Simulation summary

ordered Mg₀.₅Hg₀.₅In₂S₄ (space group F4̄3m), +4.5% biaxial strain in the (110) plane, other dimensions held
functional: r²SCAN
mean electron effective mass: 0.09 electron masses

Al₅GaN₆ (space group P31m)
functional: GGA-PBE
mean electron effective mass: 0.28 electron masses